Task: estimate the DFT-PBEsol result for a (11-20) slab of Ir<sub>3</sub>Co<sub>4</sub> in #166 (slab thickness = 6.6 Å).
Answer: work function φ 4.7 eV